Calculated properties

Formula; Space group; Case; Functional; Remark; Result
BaSrMgSi₂O₇; P2₁; -; r²SCAN; -; "vibrational free energy (50 K) 79 meV/atom; vibrational free energy (100 K) 77 meV/atom; vibrational free energy (200 K) 67 meV/atom; vibrational free energy (298 K) 51 meV/atom; vibrational free energy (600 K) -32 meV/atom; vibrational free energy (1000 K) -196 meV/atom"
AgCd₂GaSe₄; I4̄2m; electrons; PBEsol on HSE06 bands; -; "conductivity mass at 300 K (a) 0.13 m_e; conductivity mass at 300 K (c) 0.12 m_e"
Sr2SiTe2S2; P21/m; at 600 K; r2SCAN+rVV10; -; "frequency below which heat is carried (50%) 31 cm-1; frequency below which heat is carried (90%) 137 cm-1"
MgHg₂Se₂S; Cmc2₁; -; r2SCAN and r2SCAN+rVV10; signs depend on the cell's orientation; "electrons' part of the Pockels coefficient (r33) -3.65 pm/V; electrons' part of the Pockels coefficient (r23) 2.40 pm/V; electrons' part of the Pockels coefficient (r42) 2.40 pm/V; electrons' part of the Pockels coefficient (r13) 2.08 pm/V; electrons' part of the Pockels coefficient (r51) 2.09 pm/V"
CaP2N4; Cc; electrons; HSE06 with spin–orbit coupling; -; "Seebeck coefficient at 900 K (doping 1e+18 per cm³) -750 μV/K; Seebeck coefficient at 900 K (doping 1e+19 per cm³) -552 μV/K; Seebeck coefficient at 900 K (doping 1e+20 per cm³) -358 μV/K; Seebeck coefficient at 900 K (doping 1e+21 per cm³) -180 μV/K"
Sr₂ZnPtO₆; R3̄; -; r²SCAN; -; "vibrational free energy (50 K) 52 meV/atom; vibrational free energy (100 K) 49 meV/atom; vibrational free energy (200 K) 36 meV/atom; vibrational free energy (298 K) 14 meV/atom; vibrational free energy (600 K) -92 meV/atom; vibrational free energy (1000 K) -289 meV/atom"
CaNi2Fe(PO4)3; Imma; -; r2SCAN+U; without LO-TO splitting; highest zone-center phonon frequency 1115 cm⁻¹
AgCd₂InS₄; I4̄2m; at a temperature of 300 K; r2SCAN+rVV10; -; "median free path (heat carriers) 27 nm; median speed (heat carriers) 1.7 km/s; median lifetime (heat carriers) 15 ps"
AuSiP; R3m; -; r²SCAN; -; "rms displacement along one axis at 298 K (Au) 0.132 Å; rms displacement along one axis at 298 K (Si) 0.084 Å; rms displacement along one axis at 298 K (P) 0.081 Å"
hafnon (HfSiO₄); -; electrons; PBEsol on HSE06 bands; -; "density of states mass of all valleys at 300 K 9.3 m_e; effective density of states at 300 K 71 ×10¹⁹ per cm³; modelled Seebeck coefficient at 1e18 per cm3 at 300 K -700 μV/K; modelled highest power factor at 300 K 13 μW/(cm K²); electronic permittivity 3.50; static permittivity 12.3"
Rb2Nb6VCl18; R-3; -; r2SCAN+U; without LO-TO splitting; highest zone-center phonon frequency 369 cm⁻¹
In2HfO5; Pnma; -; r²SCAN; -; "rms displacement along one axis at 0 K (In) 0.035 Å; rms displacement along one axis at 0 K (Hf) 0.028 Å; rms displacement along one axis at 0 K (O) 0.058 Å"
C₆H₁₂FeN₈O₈; P1̄; -; r2SCAN+rVV10 and r2SCAN; -; "strongest infrared line 2952 cm-1; strongest infrared line's intensity 5591 km/mol; total infrared intensity 23937 km/mol; highest polar longitudinal frequency 3645 cm-1"
LaYbO₃ perovskite; -; at a temperature of 300 K; r²SCAN; -; "lattice thermal conductivity within one 100 nm grain (a) 2.0 W/(m K); lattice thermal conductivity within one 100 nm grain (b) 2.0 W/(m K); lattice thermal conductivity within one 100 nm grain (c) 2.1 W/(m K)"
ordered Ba₁.₅Sr₀.₅Sn; Ibam; at a temperature of 300 K; r²SCAN; -; "median free path (heat carriers) 5.8 nm; median speed (heat carriers) 1.3 km/s; median lifetime (heat carriers) 4.5 ps"
Ba₆SnNb₄O₁₈; R3̄m; holes; r2SCAN with spin–orbit coupling; The holes are so heavy that they may hop rather than move in bands, which the calculation assumes; "Seebeck coefficient at 300 K (doping 1e+18 per cm³) 762 μV/K; Seebeck coefficient at 300 K (doping 1e+19 per cm³) 563 μV/K; Seebeck coefficient at 300 K (doping 1e+20 per cm³) 365 μV/K; Seebeck coefficient at 300 K (doping 1e+21 per cm³) 168 μV/K"